First-principles data

Crystal	Theory	Remark	Result
Ge4As2Te7 (0001) with a CoGe (110) overlayer	r²SCAN+rVV10 with HSE06 band edges	this method failed a lab check: a barrier's change between two metals on one substrate	electron barrier 0.23 eV
amorphous Ti0.9Ta0.1O2.05 on 4H-SiC	r²SCAN with hybrid band edges	a learned potential made the glass; this method failed a lab check: barrier for electrons	electron barrier -0.187 eV
trigonal GeO2 (10-10) with a NiSb (10-10) overlayer	r²SCAN+rVV10 with HSE06 band edges	this method failed a lab check: a barrier's change between two metals on one substrate	electron barrier 1.46 eV; hole barrier 3.97 eV
Fm-3m Au(111) on C2/c Bi2Se3O10(110)	r²SCAN+rVV10 with HSE06 band edges	this method failed a lab check: a barrier's change between two metals on one substrate	electron barrier 1.47 eV
BiInO3 (010) with a NbP (101) overlayer	r²SCAN+rVV10 with HSE06 band edges	this method failed a lab check: a barrier's change between two metals on one substrate	electron barrier 1.06 eV
P4/mmm BaNb4O6(100) on Pna21 BiInO3(110)	r²SCAN+rVV10 with HSE06 band edges	this method failed a lab check: a barrier's change between two metals on one substrate	electron barrier 1.31 eV
PdSe2 (001) with a Ni3Se2 (10-11) overlayer	r²SCAN+rVV10 with HSE06 band edges	this method failed a lab check: a barrier's change between two metals on one substrate	electron barrier 0.29 eV
Fm-3m YH2(110) on Pnna BiNbO4(010)	r²SCAN+rVV10 with HSE06 band edges	this method failed a lab check: a barrier's change between two metals on one substrate	electron barrier 0.77 eV